First-principles data

GeO2 (space group Pa-3), element: Ge by harmonic phonons in HSE06 (as a correction to r2SCAN's) → root-mean-square displacement of Ge along one axis at 0 K by HSE06 0.032 Å, root-mean-square displacement of Ge along one axis at 298 K by HSE06 0.05 Å